First-principles data

compound, symmetry, theory, bulk modulus [GPa]
H5NBr2, Imm2, vdW-DF3-opt1, 15
LaYSbSe, P2/m, PET-OMat-S (machine-learned potential), 62
AlAs7BiGa7, "R3m, No. 160", PBEsol, 64
Pt3VZn2, "P4/mmm, No. 123", PBEsol, 218